When an O atom (bonded to 2 In, 1 Ga and 1 Zn; 3.61 Å from the defect) at interstitial H (charge -1; as a hydroxyl; nearest metals Zn at 2.3 Å, Zn at 2.6 Å, Zn at 2.6 Å, In at 2.7 Å and Ga at 3.0 Å) in amorphous indium gallium zinc oxide with an atomic ratio of In:Ga:Zn = 5:1:3 is calculated with LAK on r2SCAN geometries (remark: such values missed their lab check; a learned potential made the glass; it may ionize in a larger cell; metals trap two of the electrons, and in HSE06 such forms are almost never as stable as charge +1), the C_Q (e²qQ/h) of ¹⁷O is 2.17 MHz.
When ZrCu4Ag [F-43m] (r2SCAN structure) is calculated with LAK + Boltzmann transport with a constant mean free path (remark: the same calculation in r2SCAN missed its lab check; the mean Hall coefficient's sign depends on the scattering that is assumed), the weak-field ordinary Hall coefficient at 295 K is 0.842 ×10⁻¹⁰ m³/C.